Simulation summary

cyclo-CH(O)CHCHCHCH adsorbed on Ru(10-11) by rev-vdW-DF2 => smallest bond length between O of the adsorbate and Ru of the surface 2.08 Å, smallest bond length between C of the adsorbate and Ru of the surface 2.13 Å, oxygen–carbon bond length in the adsorbate 1.45 Å, largest C-C bond length inside the adsorbate 1.53 Å